crystal, space group, functional, "S (undoped, τ ∝ 1/DOS, 600 K) [uV/K]", "S (undoped, τ ∝ 1/DOS, 900 K) [uV/K]"
GaAlTe3, Cc, HSE06 + SOC, -594, -481